Simulation summary

PET-MAD-S 1.6+D3(BJ) (machine-learned potential) gives Hf4SSe6Te (space group Pm, monoclinic) a frequency of the lowest Γ-point optical mode (negative values denote imaginary frequencies) of 19.06 cm^-1. PBE gives CrNbN (space group P4/nmm, tetragonal) (biaxial ε∥ = -1.5%, (001) plane) a frequency of the lowest Γ-point optical mode (negative values denote imaginary frequencies) of 138.7 cm^-1.